NbTiCN in R3m was studied in PET-OMat-S (machine-learned potential), where its mean atomic volume equals 10.6 Å3/atom.
RhSn2 in I4/mcm, tetragonal was studied in HSE06 (remark: without LO-TO splitting), where its highest phonon wavenumber at q = 0 (without LO–TO splitting) equals 236 cm⁻¹.
Within PET-MAD-S 1.6 (machine-learned potential), SrCuGaN in P4/nmm (remark: without LO-TO splitting) is found to have a highest phonon wavenumber at q = 0 (without LO–TO splitting) of 732 cm⁻¹.
Cs2Rb2Au2HCl in P2/m, monoclinic was studied in r²SCAN, where its CBM effective mass equals 0.66 mₑ.
RbCdYBr6 in P312, trigonal was studied in r2SCAN-L (remark: doubtful), where its m_h* (harmonic average over directions) equals 3.371 mₑ.
NaCaP in F-43m was studied in LDA, where its lowest ω_opt(Γ) (< 0 if imaginary) equals 206.0 cm⁻¹.
NiCu in R-3m was studied in AM05, where its mean atomic volume equals 10.8 Å3/atom.
Al3P2As in I-4m2 (+0.5% biaxial strain in the (001) plane) was studied in HSE06, where its calculated E_gap equals 2.18 eV.
Within r2SCAN+SOC, AgGa4AlTe8 in P-42m, tetragonal (remark: doubtful) is found to have a CBM effective mass of 0.26 mₑ.
Within LDA, dititanium nitride (Ti2N) in R-3m, rhombohedral is found to have an average DOS within approximately ±0.2 eV of the Fermi level of 0.769 states/eV per atom and an avg. Fermi velocity v_F of 3.175 10⁵ m/s.
LaLuCu2O2Se2 in P4mm, tetragonal (-1.6% uniaxial strain parallel to [100]) was studied in r²SCAN, where its static k value equals 20.1.
Within rVV10, 3R-niobium diselenide (-1.5% uniaxial strain parallel to [11-20]) (remark: without LO-TO splitting) is found to have a highest phonon wavenumber at q = 0 (without LO–TO splitting) of 268 cm⁻¹.
barium metaplumbate (BaPbO3) in R3m, rhombohedral was studied in HISS (remark: doubtful), where its calculated E_gap equals 0.29 eV.
Within PBEsol, CsRbKSb in F-43m is found to have a bulk modulus of 13 GPa.
Within TASK, RbScTe2 in P-3m1, trigonal is found to have a CBM effective mass of 0.87 mₑ.
WRu2Ni in I4/mmm, tetragonal was studied in HISS, where its average DOS within approximately ±0.2 eV of the Fermi level equals 0.721 states/eV per atom and its avg. Fermi velocity v_F equals 5.318 10⁵ m/s.